Computed values

r²SCAN+rVV10 run on α-cristobalite SiO2(101) with 4.9 single silanols per nm², reaction O-SiMe2(NMe2)* + HCOOH → O-SiMe2(O2CH)* + HNMe2 (co-reactant's ligand exchange; following O-H* + SiMe2(NMe2)2 → O-SiMe2(NMe2)* + HNMe2; the grafted Si is bonded to one O of the surface), 1.63 nm² cell finished: length of the new Si-O bond in the product = 1.73 Å
r²SCAN+rVV10 run on a-Al2O3 (7.2 OH/nm²), reaction O-H* + SiMe2(C2H4CF3)(NMe2) → O-SiMe2(C2H4CF3)* + HNMe2 (SiMe2(C2H4CF3)(NMe2) = (dimethylamino)dimethyl(3,3,3-trifluoropropyl)silane), supercell area of 1.11 nm² (remark: one patch of a glass that a learned potential made; the slab has a lower form) finished: length of the new Si-O bond in the product = 1.68 Å
r²SCAN+rVV10 run on Si(100)-(2×1), with one Cl on each dimer atom, etch step (*Si)2(*SiCl)SiCl + MeOH(g) → (*Si)2(*SiCl)Si(OCH3) + HCl(g) (MeOH replacing Cl), 1.18 nm² cell finished: length of the new Si-O bond in the product = 1.63 Å
r²SCAN+rVV10 run on β-Si3N4 (0001) slab with 6.0 surface NH2 and 6.0 surface NH per square nanometer, etch step (*N)2(*NH)SiF + HCOOH(g) → (*N)2SiF(OCHO)···*NH2 (HCOOH adding across the Si-N back bond (to *NH)), cell area 1.50 nm² finished: length of the new Si-O bond in the product = 2.05 Å, length of the new N-H bond in the product = 1.05 Å